RPBE run on individual Cl atom on the (0001) surface of Co finished: distance to the nearest Co atom (at the easiest hop's saddle) = 2.33 Å, height above the clean surface's outermost atom (at the easiest hop's saddle) = 1.99 Å, Bader charge (at the easiest hop's saddle) = -0.54 e, magnitude of its Hirshfeld spin moment (at the easiest hop's saddle) = 0.09 μB